Simulation summary

With RPBE on r2SCAN geometries, we obtain for vacancy-mediated Sc diffusion in vanadium nitride (VN) in P-6m2, hexagonal (on V's site, paired with a vacancy of V, rich limits set by the pure elements or spontaneous vacancies, ignoring other compounds) (remark: the same calculation in r2SCAN missed its lab check; a structure wasn't relaxed in its final electronic state; diffusion in real samples may be far faster) an activation energy for diffusion including vacancy formation in the vanadium-rich limit of 5.83 eV and an activation energy for diffusion including vacancy formation in the nitrogen-rich limit of 3.88 eV. With HSE06-D3(BJ)//r2SCAN+rVV10, we obtain for the etch step *InCl + HCl(g) → *InCl-Cl + H (on 1 As) (HCl splitting its H-Cl bond; once the site has reacted with 1 HCl) on uncovered In0.5Ga0.5As (110) crystal face (1.46 nm² cell) (remark: not checked against measurements; the alloy is an ordered stand-in) an E_ads of the reactant (negative if bound) of -0.67 eV.